Compound & Space group & Theory & V/N [Å^3/atom] \\
\hline
Hg2Zn4SeTe5 & P3m1 & PET-OMAD-S (machine-learned potential) & 29.1 \\
CaZn2Al2 & P4/nmm & r2SCAN & 19.2 \\
K2TeCl4 & I4/mmm & PET-MAD-S 1.6 (machine-learned potential) & 31.2 \\
In4BSb5 & Imm2 & PBEsol & 30.6 \\